First-principles data

- Ta$_{2}$O$_{5}$ [Pmm2], ε_[100] = -1%, uniaxial: PBE electron effective mass 0.57 mₑ
- HfWO5 [I4mm]: r2SCAN+rVV10 electron effective mass 0.48 mₑ
- KLaZr$_{2}$O$_{6}$ [I$\bar{4}$2m]: PBE (remark: doubtful) electron effective mass 2.43 mₑ
- Mg$_{2}$CdZn$_{5}$O$_{8}$ [Cm]: LDA electron effective mass 0.20 mₑ